Simulation summary

According to r2SCAN+rVV10, a SrLu2Ga2OS6(2-1-11) slab in P312 has an E_surf of 0.64 J/m².
According to DFT (r2SCAN), a hexagonal Ni2In(0001) slab (non-spin-polarized) (remark: perhaps lowered by a distortion) has an E_surf of 1.39 J/m².
According to DFT (r2SCAN), a Zn2AuAlS4(11-26) slab in R-3m has an E_surf of 0.54 J/m².
According to DFT (r2SCAN), the (10-14) surface of corundum-type V2O3 in R-3c has an E_surf of 1.57 J/m².
At the DFT (r2SCAN) level, the (10-1) surface of K9BaO(CN2)4F in P2 (remark: perhaps lowered by a distortion) shows an E_surf of 0.30 J/m².
At the r2SCAN+rVV10 level, a Ba2PtI2(0001) slab in R-3m shows an E_surf of 0.09 J/m².
According to DFT (r2SCAN), a La6Cu5Sb8(0 1 1) slab in P222_1 has an E_surf of 0.96 J/m².
At the r2SCAN+rVV10 level, a SnGe6(10-10) slab in R-3 shows an E_surf of 1.13 J/m².
At the r2SCAN+rVV10 level, a Mg2Cd5Zn2S9(4 2 -3) slab in C2 shows an E_surf of 0.65 J/m².
According to DFT (r2SCAN), the (11-20) surface of TaMo3N6 in P63/mcm has an E_surf of 1.91 J/m².
According to DFT (r2SCAN), the (1 1 1) face of Na (sodium) in P4_2/mnm has an E_surf of 0.24 J/m². Measurements on Na (bcc, Im-3m) find a mean surface energy of 0.273 J/m² (polycrystal, ultrasonic measurement).
At the DFT (r2SCAN) level, the (10-11) face of SrNb2O6 (strontium metaniobate) in P-31m shows an E_surf of 0.64 J/m².